Simulation summary

OFR2 run on NbHfB2 (Amm2, no. 38) finished: volume = 12.0 Å³ per atom
r2SCAN run on Li2RhGa (F-43m, no. 216), +2.4% biaxial strain in the (001) plane finished: calculated band gap = 0.00 eV
SCAN run on W6Si3C2N (P2, no. 3), -0.5% biaxial strain in the (001) plane finished: density of states within about 0.4 eV of the Fermi level = 0.438 states/eV per atom
r2SCAN run on Nb10Pb7 (P-31m, no. 162) finished: lattice constant a = 8.275 Å, lattice constant c = 6.078 Å, density = 10.96 g/cm³, mean distance to the nearest neighbour = 2.865 Å
LDA run on Co2NiGe3 (P4/mmm, no. 123) finished: net moment = 0.14 μB per atom
PBEsol run on NbSi7C3Ge5 (R3m, no. 160) finished: density of states within about 0.4 eV of the Fermi level = 0.275 states/eV per atom
HSE06 run on Pb2H4O2SSe (Pc, no. 7) finished: calculated smallest direct gap = 2.296 eV
rev-vdW-DF2 run on CuO2F (C2221, no. 20), -2% biaxial strain in the (001) plane finished: volume = 10.5 Å³ per atom